CGe$_2$Pb$_3$Si$_2$ in Cm
functional: PBEsol
average DOS within approximately ±0.4 eV of the Fermi level: 0.171 states/eV per atom
maximum zone-centre vibrational frequency of the computational cell: 681.9 cm⁻¹
enthalpy of mixing ΔH$_{mix}$ from the I-42m end members CGe$_2$Si$_5$ and CGe$_2$Pb$_5$: 125.6 meV/atom

Al$_2$WMo in P4mm
functional: PET-MAD-S 1.6 (machine-learned potential)
C$_{44}$: 125.2 GPa
Poisson's ratio (Voigt–Reuss–Hill average): 0.262
longitudinal sound speed in the polycrystalline material: 5.723 km/s
transverse elastic wave velocity in the polycrystal: 3.252 km/s
Debye temperature (elastic): 433.5 K

LaFeSi$_3$ in Fmm2
functional: r²SCAN
average volume per atom: 17.0 Å3/atom

Hf$_3$Ni in P4/mmm
functional: OFR2
average DOS within approximately ±0.2 eV of the Fermi level: 0.960 states/eV per atom
average Fermi velocity: 2.944 10⁵ m/s

InGa$_2$Al$_2$As$_5$ in R3m
functional: optB86b-vdW
orientationally averaged effective hole mass (harmonic average): 0.117 m_e

B$_2$NP in Pmn2$_1$, at 12 GPa
functional: PBE0
calculated VBM–CBM gap: 1.75 eV

HgZn$_2$Se$_3$ in Imm2
functional: r²SCAN
formation enthalpy: -0.64 eV atom⁻¹

TaNbMo$_6$ in Amm2
functional: PBEsol
Debye temperature (elastic): 434.2 K

CsRbAuBr in F-43m
functional: OFR2
orientationally averaged effective hole mass (harmonic average): 1.303 m_e

LaOsSi$_3$ in I4mm, -3% biaxial strain in the (001) plane
functional: r²SCAN
lattice parameter along the a axis: 4.154 Å
c lattice constant: 10.22 Å
crystal density: 7.784 g/cc
average nearest-neighbor distance: 2.499 Å
shortest Os–X distance (X in the first shell): 2.357 Å
largest Os–ligand distance in the first coordination shell: 2.384 Å

MoNi$_2$Al in P4/mmm, +4.5% shear strain between [110] and [001]
functional: r²SCAN
average nearest-neighbor distance: 2.450 Å
shortest Ni–X distance (X in the first shell): 2.403 Å
largest Ni–ligand distance in the first coordination shell: 2.717 Å

LaInS$_3$ in Pnma
functional: PET-OMat-S (machine-learned potential)
average volume per atom: 23.9 Å3/atom